Computed values

monoclinic Sn$_{2}$CoFeSi$_{2}$ (space group C2, No. 5)
functional: LDA
remark: doubtful: the cell and its end members may not have kept one structure
formation energy referenced to the I422 phases of FeCoSn$_{4}$ and FeCoSi$_{4}$: 155.1 meV/atom

SnVS3Se (space group P3m1)
functional: LDA
net spin moment: 0.2 μB per atom